We ran HSE06 on r2SCAN geometries on an O atom (bonded to 1 Ga and 3 Zn; 2.94 Å from the defect) at an O vacancy holding one H (charge -1; as H on metal; the missing O was bonded to 1 In, 1 Ga and 1 Zn; nearest metals In at 1.6 Å, Ga at 1.7 Å, Zn at 2.5 Å, Zn at 2.7 Å and Ga at 3.7 Å) in a-InGaZnO4 (remark: such values missed their lab check; a learned potential made the glass; metals trap two of the electrons, and in HSE06 such forms are almost never as stable as charge +1) and found that its ¹⁷O quadrupole coupling C_Q (eQV_zz/h) is -2.28 MHz.